First-principles data

Crystal & Space group & Theory & Remark & Result \\
\hline
MgRu$_{2}$Sn & Fm$\bar{3}$m, No. 225 & DFT-r2SCAN & - & magnitude of the spin contribution to the ruthenium magnetic moment in the presence of SOC 0.24 μB; total spin moment (SOC included) 0.49 μB per formula unit \\
AgIn(SeO$_{4}$)$_{2}$ & C2/m, No. 12 & DFT-r2SCAN & - & electron effective mass along [010] 0.34 mₑ; electron effective mass at 12° from the a axis 0.43 mₑ; effective mass of electrons at an angle of 12° to the normal of the ab plane 0.52 mₑ \\
Pd5Cu2Au & Immm & DFT-r2SCAN & - & ħω_p (intraband, unscreened) 4.46 eV; minimum unscreened ħω_p over polarizations 3.63 eV; lowest plasmon frequency 22.34 eV; plasmonic figure of merit −ε′/ε″ at 633 nm 0.45; solar absorptance at zero transmittance 32 %; visible light transmittance of a 10 nm film 23 % \\
Na$_{2}$BaAg$_{2}$Sb$_{2}$ & R$\bar{3}$m, No. 166 & r2SCAN+rVV10 & - & mean Na Bader volume 10.3 Å^3; mean Ba Bader volume 28.5 Å^3; mean Ag Bader volume 29.0 Å^3; mean Sb Bader volume 42.4 Å^3 \\
Y$_{3}$Au$_{5}$ & P$\bar{6}$2m, No. 189 & DFT-r2SCAN & - & ε$_{2}$ at 3 eV excluding the intraband (Drude) term 7.7; ε$_{2}$ at 5 eV excluding the intraband (Drude) term 6.4 \\
Hf$_{3}$Rh$_{2}$CuZn$_{3}$ & P$\bar{6}$2m, No. 189 & DFT-r2SCAN & - & plasma energy 3.33 eV; rms band velocity at the Fermi level 3.88 ×10⁵ m/s; resistivity–mean free path product (ρλ) 19.4 ×10⁻¹⁶ Ω m²; plasma frequency along the direction where it is lowest 2.51 eV; plasma frequency along the direction where it is highest 4.55 eV; ρλ along the most favorable axis 12.1 ×10⁻¹⁶ Ω m² \\
Cm(BF$_{4}$)$_{3}$ & P6$_{3}$/m, No. 176 & r2SCAN shifted to the HSE06 gap & - & absorption threshold for vertical transitions at α = 1 μm⁻¹ 8.67 eV; calculated optical absorption onset relative to E$_{g}$ 0.70 eV; absorption threshold for vertical transitions at α = 10 μm⁻¹ 8.79 eV; α$_{direct}$ at λ = 589 nm 0.00 per μm; photovoltaic efficiency limit of a 0.5 μm film from direct optical transitions 0.0 % \\
ZrTiW & Imma & DFT-r2SCAN & - & ε$_{2}$ at 0.5 eV excluding the intraband (Drude) term 119; ε$_{2}$ at 0.75 eV excluding the intraband (Drude) term 55; ε$_{2}$ at 1 eV excluding the intraband (Drude) term 31; ε$_{2}$ at 1.25 eV excluding the intraband (Drude) term 37; ε$_{2}$ at 1.5 eV excluding the intraband (Drude) term 29; ε$_{2}$ at 2 eV excluding the intraband (Drude) term 27 \\
KLi$_{3}$Th$_{2}$Se$_{6}$ & C2/m, No. 12 & r2SCAN+rVV10 & - & calculated smallest same-k valence-to-conduction gap with SOC 2.12 eV \\
Co$_{6}$IrPt & P$\bar{6}$m2, No. 187 & DFT-r2SCAN & metallic, and in good metals electrons carry most of the heat & Pugh's ratio B/G 2.64; speed of sound (longitudinal) 5.28 km/s; shear-wave speed c$_{s}$ 2.65 km/s; average sound speed v$_{avg}$ 2.97 km/s; Debye characteristic temperature 388 K; amorphous limit of the lattice thermal conductivity 1.1 W/m·K \\
Na$_{4}$ScIn$_{3}$S$_{8}$ & R$\bar{3}$m, No. 166 & DFT-r2SCAN & - & ΔH$_{f}$ -1.32 eV/atom \\
TiNi$_{2}$Pd$_{3}$ & Cmmm, No. 65 & DFT-r2SCAN & - & absolute value of the nuclear quadrupole coupling constant of nickel 4.36 MHz; Ni NQR frequency ν$_{NQR}$ (highest line) 2.30 MHz \\